Computed values

We ran r2SCAN ΔSCF on an In atom (neighbours O at 2.04, 2.07, 2.08, 2.19 and 2.27 Å; nearest metal Ga at 2.92 Å; 2.31 Å from the defect) at an O vacancy (charge +2; the missing O was bonded to 2 In and 1 Ga; nearest metals In at 2.3 Å, Ga at 2.9 Å, In at 3.0 Å, Ga at 3.7 Å and Ga at 3.8 Å) in amorphous InGaZnO<sub>4</sub> (remark: not checked against measurements; a learned potential made the glass; without the cell's charged background, about 0.2 eV higher per unit of positive charge) and found that its In 3d core-level binding energy shift relative to the In average in the defect-free film is 0.09 eV.

When Si0.5Ge0.5(100), with OH on each dimer's Si and H on its Ge, on alternate sides of the row (1.22 nm² periodic slab model) is calculated with r2SCAN+rVV10 (remark: one random arrangement of the alloy), the top of the occupied states of the slab on the absolute (vacuum) energy scale is -4.72 eV and the LUMO energy of the slab relative to the vacuum level is -3.24 eV.

We ran CCSD(T)//ωB97X-D3(BJ) on the gas-phase dissociative ionization e⁻ + InH2Et → InH2 + C2H5⁺ + 2 e⁻ (remark: not checked against measurements) and found that its thermochemical threshold at 0 K is 10.62 eV.

We ran r2SCAN meta-GGA on a Te<sub>O</sub> center in α-quartz silicon(IV) oxide [P3<sub>2</sub>21] (total magnetic moment 1 μB for q = +1 and 0 μB for q = 0) (remark: such values missed their lab check) and found that its reorganization energy in charge state +1, from the optimized geometry of charge state 0 is 0.89 eV, its Huang–Rhys factor on the q = +1 potential energy surface, starting from the q = 0 structure is 19, its effective phonon energy ħΩ in charge state +1, along the +1/0 configuration coordinate is 33 meV, its reorganization energy in charge state 0, from the optimized geometry of charge state +1 is 0.92 eV, its Huang–Rhys factor on the q = 0 potential energy surface, starting from the q = +1 structure is 20 and its effective phonon energy ħΩ in charge state 0, along the +1/0 configuration coordinate is 34 meV.

When the reaction OH* + iPrOH → OiPr* + H2O (iPrOH = isopropanol) on amorphous HfO<sub>2</sub> with 6.7 OH/nm² (A = 1.19 nm², P = 10 Pa) is calculated with transition-state theory on rev-vdW-DF2//r2SCAN+rVV10 (remark: this method missed its lab check on sticking probabilities; one patch of a glass that a learned potential made), the log₁₀ of the net reaction rate per surface site (s⁻¹) at 150 °C, side reactions ignored is 3.8, the log₁₀ of the net reaction rate per surface site (s⁻¹) at 250 °C, side reactions ignored is 3.7, the log₁₀ of the net reaction rate per surface site (s⁻¹) at 350 °C, side reactions ignored is 3.6 and the log₁₀ of the net reaction rate per surface site (s⁻¹) at 450 °C, side reactions ignored is 3.4.

We ran r2SCAN with spin–orbit coupling + Boltzmann transport with a constant mean free path on YMgAg [P-62m] (r²SCAN geometry) (remark: not checked against measurements) and found that its transverse orbital magnetoresistance ratio averaged over three axes for field times mean free path of 100 T nm is 1.8 %, its transverse orbital magnetoresistance ratio averaged over three axes for field times mean free path of 1000 T nm is 43 %, its three-axis-averaged longitudinal orbital magnetoresistance at Bλ = 100 T·nm is 0.99 % and its three-axis-averaged longitudinal orbital magnetoresistance at Bλ = 1000 T·nm is 18 %.

When the H<sub>i</sub>-Mg<sub>Si</sub> associate in β-trisilicon tetranitride (q = -1) is calculated with r2SCAN meta-GGA, the Bader atomic charge at a single Si site (distance to defect centre: 3.7 Å) is 3.09 e and the Bader atomic charge at a single Si site (distance to defect centre: 3.9 Å) is 3.09 e.

When the band of the O-H stretch of weakly hydrogen-bonded OH bonded to two Al (one mode per cell) at the reacting site after the step O-H* + O-HfCl3* → (O)2HfCl2* + HCl (earlier: HfCl4 binds at O-H and loses Cl as HCl) on hydroxylated α-Al2O3(0001), with 15.3 bridging OH per nm² (1.4 nm² cell) is calculated with r2SCAN+rVV10 (remark: the product may have lower forms), the mean bond distance of the stretching bonds is 0.969 angstrom, the Cartesian interatomic force constant along the bond is 44.9 eV/Å² and the d<sub>HB</sub>(H···Cl) is 2.29 angstrom.